With r2SCAN+rVV10, we obtain for TaF₅(ads) on bare monoclinic-phase HfO₂(1̄11) (coverage 0.76 per nm², reacted: split into TaF4 (on Hf and O) and F (on Hf), 1 Ta-F bond opened) (remark: not checked against measurements; counts from the monomer, though the vapour can be largely dimers; other products may be lower) a reactive adsorption energy from the gas (negative if exothermic) of -4.12 eV.
With HSE06-D3//r2SCAN+rVV10, we obtain for acetone adsorbed on Si(111), with one H on each top Si atom (coverage 0.87 per nm², reacted: C3H7O (with H from the surface, on Si)) (remark: not checked against measurements; other products may be lower) a reactive adsorption energy from the gas (negative if exothermic) of -1.71 eV.